Calculated properties

superlattice built from repeated rutile TiO2/GeO2 (100) bilayers, 2 and 2 cation planes in turn, stress-free | DFT-PBEsol (remark: not checked against measurements) | E − [0.5 E(rutile TiO2) + 0.5 E(rutile GeO2)] -0.5 meV per formula unit